Calculated properties

| crystal | symmetry | system | theory | ionisation energy [eV] |
|---|---|---|---|---|
| (10-11) KNbO3 surface | R-3, no. 148 | 9.1 Å slab | MS2 | 5.9 |
| WTe2 | - | sheet | DFT-PBEsol | 4.8 |